DFT results

Compound  Space group  System  Method  Result
CdZnCl$_{2}$Br$_{2}$  Cm, no. 8  +1% biaxial strain parallel to (100)  PBE+D3(BJ)  m$_{e}$* 0.31 m_0
Ga$_{5}$InN$_{6}$ (gallium indium nitride)  P2/m, no. 10  -  DFT-r2SCAN  computed band gap 0.94 eV